DFT results

compound & space group & system & measured & method & remark & formation energy [eV atom⁻¹] \\
\hline
Ga2N5Sc2Y & No. 119 & - & - & GGA-PBEsol & - & -1.1 \\
Cu5Cl4Br & I4/mmm & - & - & GGA-PBE & - & -0.3 \\
SiO2 & Pna21 & - & SiO2 (phase not stated): formation enthalpy -911 kJ/mol & WC & - & -2.8 \\
GaInSb3Y & No. 12 & - & - & optB88-vdW & doubtful: it includes the strain energy of another functional's geometry & -0.2 \\
BiP2RbSe6 & No. 4 & - & - & PBE+D3(BJ) & doubtful: it includes the strain energy of another functional's geometry & -0.4 \\
BiLiO3 & No. 167 & - & - & MACE-MPA-0 (machine-learned potential) & - & -1.3 \\
As2CCa3V & No. 187 & - & - & GGA-PBEsol & - & -0.3 \\
Al3FeGaNi3 & No. 99 & - & - & SCAN & doubtful: it includes the strain energy of another functional's geometry & -0.5 \\
beta-Li2O3Ti & - & - & formation enthalpy -1670 kJ/mol, or -2.885 eV/atom & RPBE & doubtful: it includes the strain energy of another functional's geometry & -2.5 \\
CoPd & No. 187 & - & - & optB88-vdW & doubtful: it includes the strain energy of another functional's geometry & 0.1 \\
Cu2PdSn & No. 216 & - & - & GGA-PBE & - & -0.2 \\
PdS4Se2Ta2 & - & nanosheet & - & GGA-PBEsol & - & -0.8 \\
MnRu3 & Pmmm & - & - & rSCAN & doubtful & 0.1 \\
K2O4W & No. 227 & - & K2O4W (C2/m): formation enthalpy -1581 kJ/mol, or -2.341 eV/atom & GGA-PBEsol & doubtful: it includes the strain energy of another functional's geometry & -2.2 \\
ordered CaHf0.5Zr0.5O3 & No. 123 & - & - & SevenNet-0 (machine-learned potential) & - & -3.2 \\
C3Sn5 & No. 215 & - & - & GGA-PBEsol & - & 0.9 \\
SbSe & No. 194 & - & - & PET-OMat-S (machine-learned potential) & - & 0.0 \\
In4ScSbAs5N & P3m1 & - & - & AM05 & doubtful: it includes the strain energy of another functional's geometry & 0.0 \\
NiAuPd2In2 & P3m1 & - & - & SevenNet-0 (machine-learned potential) & - & -0.3 \\
In2GaAlSb4 & R3m & - & - & GGA-PBE & - & -0.1 \\
HfTi2Nb2N5 & R3m & - & - & MACE-MPA-0 (machine-learned potential) & - & -1.5 \\
ordered SrZr0.5Ti0.5O3 & No. 87 & - & - & LDA & doubtful: it includes the strain energy of another functional's geometry & -3.6 \\
B4InZn & No. 47 & - & - & GGA-PBE & doubtful: it includes the strain energy of another functional's geometry & 0.5 \\
ordered AlP0.5Sb0.5 & No. 115 & - & - & SevenNet-l3i5 (machine-learned potential) & - & -0.3 \\
CuKO3Sb & No. 44 & - & - & SevenNet-0 (machine-learned potential) & - & -0.9 \\
CaNi10Zr & No. 191 & - & - & GGA-PBEsol & doubtful: it includes the strain energy of another functional's geometry & -0.2 \\
Cd2Ge2Sr & No. 139 & - & - & r2SCAN+rVV10 & doubtful: it includes the strain energy of another functional's geometry & -0.4 \\
N6TiZr5 & No. 12 & - & - & GGA-PBEsol & - & -1.9 \\
GeSb2Se4 & No. 160 & - & - & GGA-PBE & doubtful: it includes the strain energy of another functional's geometry & -0.2 \\
CaFeH6Mg & No. 216 & - & - & LDA & - & -0.6 \\
ordered Sn0.5Si0.5C & No. 156 & - & - & GGA-PBE & - & 0.4 \\
Hf2IrO8Ta & No. 35 & - & - & TPSS & doubtful: it includes the strain energy of another functional's geometry & -2.7 \\